Simulation summary

Formula & Case & Method & Remark & ΔG of reaction at 25 °C, 1 bar per gas [eV] & ΔG of reaction at 400 °C, 1 bar per gas [eV] & ΔG of reaction at 900 °C, 1 bar per gas [eV] \\
\hline
AlN (amorphous) & reaction Al-N + CH3OH → Al-OCH3 + H-N of one molecule with one Al-N bond, at one 1.86 Å bond picked for a low transition state, with the attacked Al bonded to 4 N, and the leaving N to 4 Al at angles of 86°, 107° and 162° to the bond & r2SCAN+rVV10 & this method missed its lab check on reaction energies; a learned potential made the glass; other bonds change too; the search is unsure in glasses with a metal; the molecule falls apart with no barrier; the attacked bond doesn't fully break & 2.42 & 3.20 & 4.21 \\